Computed values

As2 Ga2 In1 Sb1 in P3m1, #156, -1.2% uniaxial strain along [1-100] by MACE-MPA-0 (machine-learned potential) → energy relative to the unstrained cell 0.621 meV/atom, uniaxial stress, positive in tension -0.588 GPa